Simulation summary

compound	case	functional	remark	NQCC C_Q for ¹⁷O [MHz]
am-InGaZnO<sub>4</sub>	O atom (bonded to 1 In, 1 Ga and 1 Zn at 1.82 to 2.12 Å), defect-free, quenched sample 8	r2SCAN with semicore states	such values missed their lab check; a learned potential made the glass	4.52